DFT results

Task: estimate the DFT-PBEsol result for the band of the O-H stretch of OH bonded to Ru and Si (one mode per cell) at the reacting site before the step O-Ru(C5H5)* + H2O + H2O → O-Ru(OH)* + CpH + H2O (earlier: RuCp2 binds at O-H and loses Cp as CpH) on alpha-cristobalite SiO₂ (101) surface carrying 4.9 × 10¹⁴ single silanols/cm² (1.6 nm² cell) (remark: not checked against measurements).
Answer: IR intensity per cell with the field normal to the surface 7.6 km/mol